At the r2SCAN+D3(BJ) level, Ga<sub>2</sub>In<sub>2</sub>P<sub>2</sub>SbAs [Cm] (remark: doubtful: it includes the strain energy of another functional's geometry) shows an energy relative to the Pm order with 62% unlike pairs of 16.39 meV/atom.